Calculated properties

* Ga3NPAs (Imm2, no. 44): r²SCAN formation energy -0.31 eV/atom
* rock-salt silver monobromide (Fm-3m, no. 225), P21/m starting geometry: r2SCAN+D3(BJ)+SOC formation energy -0.57 eV/atom; vs experiment: formation enthalpy = -100.4 kJ/mol (bromargyrite, 298 K)
* RhLaSi3 (I4mm, no. 107): rSCAN (remark: doubtful: it includes the strain energy of another functional's geometry) formation energy -0.86 eV/atom
* Ru2Al2WTi (Imm2, no. 44): r²SCAN (remark: doubtful: it includes the strain energy of another functional's geometry) formation energy -0.27 eV/atom
* TiZrBa2O6 (P4/mmm, no. 123): DFT-LDA formation energy -3.57 eV/atom
* Hf2ZnMgO6 (R3, no. 146): GGA-PBE formation energy -2.90 eV/atom
* B5P2As2Sb (I-4m2, no. 119): GGA-PBEsol formation energy -0.04 eV/atom
* GaInSe2 (I222, no. 23): SevenNet-0 (machine-learned potential) formation energy -0.44 eV/atom
* Bi5AsSe3Te3 (P3m1): DFT-LDA (remark: doubtful: it includes the strain energy of another functional's geometry) formation energy -0.20 eV/atom
* PbPt2Si (Pmc21, no. 26): DFT-LDA (remark: doubtful: it includes the strain energy of another functional's geometry) formation energy -0.33 eV/atom
* CoAgCu (P3m1): GGA-PBE formation energy 0.29 eV/atom
* CoTaSi2 (Pmmm, no. 47): r²SCAN formation energy -0.13 eV/atom
* InCo4Dy7Ge12 (P4/m, no. 83): GGA-PBE formation energy -0.68 eV/atom
* Ta2O5 (ditantalum pentoxide) (Pmmn, no. 59): GGA-PBE formation energy -2.85 eV/atom; vs experiment: Ta2O5 (phase not stated): formation enthalpy = -2100 kJ/mol (298 K)
* Al2CoIr (P4/mmm, no. 123): DFT-LDA formation energy -0.83 eV/atom
* CuAgY2Cl8 (P-4, no. 81): GGA-PBEsol formation energy -1.65 eV/atom
* Al3B5N8 (P3m1, no. 156): PET-MAD-S 1.6 (machine-learned potential) (remark: doubtful: it includes the strain energy of another functional's geometry) formation energy -0.67 eV/atom
* LiK2Sb (Cmcm, no. 63): GGA-PBE formation energy -0.49 eV/atom
* rhombohedral BiAlO3 (R3c): GGA-PBEsol formation energy -2.17 eV/atom
* Al2NP (P3m1, no. 156): vdW-DF formation energy -0.87 eV/atom
* BiGaFe6 (P-6m2, no. 187): GGA-PBE formation energy 0.16 eV/atom
* NiPd (P-6m2): GGA-PBEsol formation energy 0.10 eV/atom
* Co7Hf4Ge6 (Im-3m, no. 229): DFT-LDA formation energy -0.70 eV/atom
* BiSe3 (R3m, no. 160): GGA-PBEsol formation energy 0.07 eV/atom
* 8H-carborundum (P63mc, no. 186), initial space group P63mc, form 1: PW91 (remark: doubtful: it includes the strain energy of another functional's geometry) formation energy -0.28 eV/atom; vs experiment: SiC (cubic, beta, F-43m): formation enthalpy = -65.3 kJ/mol (298.15 K)
* Sn4S5Se3 (R3m, no. 160): PET-OMAD-S (machine-learned potential) formation energy -0.40 eV/atom
* CoP (Fm-3m): r²SCAN formation energy 0.03 eV/atom; vs experiment: CoP (orthorhombic, Pnma): formation enthalpy = -30 kcal/mol (298 K)
* PbHgSSe (R3m): PET-OMAD-S (machine-learned potential) formation energy -0.22 eV/atom
* MgZn2O3 (Cm): MACE-MPA-0 (machine-learned potential) formation energy -1.97 eV/atom
* Hf3ZrSi4 (Pm, no. 6): PET-OMAD-S (machine-learned potential) formation energy -0.93 eV/atom
* Al2TeSe, sheet: r2SCAN+D3(BJ) (remark: doubtful: it includes the strain energy of another functional's geometry) formation energy -0.55 eV/atom
* TiMn2AuO4 (Pmmm, no. 47): DFT-LDA formation energy -1.49 eV/atom